{"formula": "disordered RuO2 layer on Ru(0001), with 3.8 OH per nm² (a model of ruthenium's native oxide)", "case": "reaction Ru(EtCp)2 → C14H17Ru* + H* (by C-H scission, on the surface's metal atoms; Ru(EtCp)2 = bis(ethylcyclopentadienyl)ruthenium) at a full inhibitor layer of (dimethylamino)trimethylsilane (bound by SiMe3(NMe2) + H* → SiC3H9* + C2H7N; 2.5 per nm²), less one molecule per cell,, 1.57 nm² cell", "xc": "r²SCAN+rVV10", "remark": "not checked against measurements; from a constrained structure, not a true saddle; one patch of a glass that a learned potential made", "transition-state energy difference between the inhibited and uninhibited surfaces (inhibited − uninhibited, each at its best site) [eV]": 0.32}
{"formula": "amorphous MoO3 with 4.1 OH per nm² (a model of molybdenum's native oxide)", "case": "reaction Ru(tmm)(CO)3 → Ru(tmm)(CO)2* + CO (Ru(tmm)(CO)3 = tricarbonyl(trimethylenemethane)ruthenium) at a full inhibitor layer of (dimethylamino)trimethylsilane (bound by SiMe3(NMe2) + H* → SiC3H9* + C2H7N; 2.7 per nm²), less one molecule per cell,, 1.46 nm² cell", "xc": "rev-vdW-DF2//r²SCAN+rVV10", "remark": "not checked against measurements; from a constrained structure, not a true saddle; one patch of a glass that a learned potential made", "transition-state energy difference between the inhibited and uninhibited surfaces (inhibited − uninhibited, each at its best site) [eV]": 0.29}
{"formula": "amorphous Al2O3 with 7.2×10¹⁴ OH/cm²", "case": "reaction O-H* + MoF6 → O-MoF5* + HF at a full inhibitor layer of bis(dimethylamino)dimethylsilane (bound by SiMe2(NMe2)2 + H* → SiC4H12N* + C2H7N; 1.8 per nm²), surface cell area 1.11 nm²", "xc": "HSE06-D3(BJ)//r²SCAN+rVV10", "remark": "not checked against measurements; its electronic state is in doubt; one patch of a glass that a learned potential made; the slab has a lower form; the top may be a constrained point on the way into the layer", "transition-state energy difference between the inhibited and uninhibited surfaces (inhibited − uninhibited, each at its best site) [eV]": 0.70}
{"formula": "bare Cu(111) surface", "case": "reaction Ru(tmm)(CO)3 → Ru(tmm)(CO)2* + CO* (Ru(tmm)(CO)3 = tricarbonyl(trimethylenemethane)ruthenium) at a full inhibitor layer of iodoethane (bound by EtI → C2H5* + I*; 2.7 per nm²), less one molecule per cell,, surface cell area 1.48 nm²", "xc": "rev-vdW-DF2//r²SCAN+rVV10", "remark": "not checked against measurements; the inhibitors move aside, over an unknown barrier", "transition-state energy difference between the inhibited and uninhibited surfaces (inhibited − uninhibited, each at its best site) [eV]": -0.02}
{"formula": "bare Mo(110) surface", "case": "reaction MoF6 → MoF5* + F* at a full inhibitor layer of 3-hexyne (bound by hexyne → C6H9* + ½ H2; 3.3 per nm²), surface cell area 1.54 nm²", "xc": "rev-vdW-DF2//r²SCAN+rVV10", "remark": "not checked against measurements; the top may be a constrained point on the way into the layer", "transition-state energy difference between the inhibited and uninhibited surfaces (inhibited − uninhibited, each at its best site) [eV]": 2.30}
{"formula": "methylated amorphous SiO2 with 2.8 Si-CH3/nm² and 1.4 OH/nm² (model of SiOCH)", "case": "reaction O-H* + Ru(EtCp)(dmpd) → O-Ru(EtCp)* + Hdmpd (Ru(EtCp)(dmpd) = (2,4-dimethylpentadienyl)(ethylcyclopentadienyl)ruthenium) at a full inhibitor layer of bis(dimethylamino)dimethylsilane (bound by SiMe2(NMe2)2 + H* → SiC4H12N* + C2H7N; 0.7 per nm²), surface cell area 1.45 nm²", "xc": "rev-vdW-DF2//r²SCAN+rVV10", "remark": "not checked against measurements; a spectator ligand has slipped on or left its metal; one patch of a glass that a learned potential made; the slab may have a lower form; the top may be a constrained point on the way into the layer", "transition-state energy difference between the inhibited and uninhibited surfaces (inhibited − uninhibited, each at its best site) [eV]": 0.68}